Simulation summary

compound; space group; method; result
Sr2NiCu3As4; P-4m2; r2SCAN meta-GGA; density of states at the Fermi level 0.47 per eV per atom
Na4WO5; P-1; r2SCAN meta-GGA; "shear modulus μ 48.1 GPa; E 117 GPa; Poisson ratio 0.22; mass density 4.98 g/cm³; B 69.3 GPa; universal anisotropy 0.43"
Sr3In2Ga4; C2/m; r2SCAN meta-GGA; "intraband plasma frequency 3.65 eV; rms electron group velocity at EF 5.94 ×10⁵ m/s; bulk resistivity × electron mean free path 23.5 ×10⁻¹⁶ Ω m²; ħω_p,min 2.67 eV; maximum plasma frequency 4.18 eV; product of resistivity and electron mean free path along the most favourable axis 17.6 ×10⁻¹⁶ Ω m²"
MnAu3; I4/mmm; r2SCAN meta-GGA; "distance between nearest gold atoms 2.86 Å; distance between the nearest manganese and gold atoms 2.86 Å"
HoTaO4; P2/c; r2SCAN meta-GGA; "electric field gradient Vzz at Ta -30.2 ×10²¹ V/m²; tantalum electric field gradient (EFG) asymmetry parameter 0.21; magnitude of the Ta quadrupole coupling constant 2318 MHz; highest Ta NQR frequency 495 MHz"
La4Pt2Ga5; P2/m; r2SCAN meta-GGA; "number of 4s electrons per gallium atom in filled states 1.2; occupied Ga 4s band centre relative to EF -6.01 eV; number of 4p electrons per gallium atom in filled states 2.0; occupied Ga 4p band centre relative to EF -2.21 eV"
C17H12FNO; P-1; r2SCAN+rVV10; "distance between the nearest hydrogen and nitrogen atoms 1.02 Å; distance between the nearest carbon and hydrogen atoms 1.08 Å; distance between the nearest carbon and oxygen atoms 1.23 Å; distance between the nearest carbon and fluorine atoms 1.36 Å; distance between nearest carbon atoms 1.37 Å"
K3Ag3Bi2; R-3m; r2SCAN shifted to the HSE06 gap + spin-orbit coupling; "no(589 nm) 4.48; nc(589 nm) 5.23"
LaC6N9; Cmcm; r2SCAN meta-GGA; computed direct gap Eg^dir 4.14 eV
Y2ScSnC; P4/mmm; r2SCAN meta-GGA; V/N 22 A^3/atom
CaBiO2Br; P2_1/m; r2SCAN meta-GGA; "energy above the hull (EAH) 0.0 meV/atom; cohesive energy Ec 4.40 eV per atom; mass density 5.69 g/cm³; ΔHf (incl. SOC) -2.041 eV per atom"
Y3SnN; Cmcm; r2SCAN meta-GGA; magnetization M 0.0 μB/atom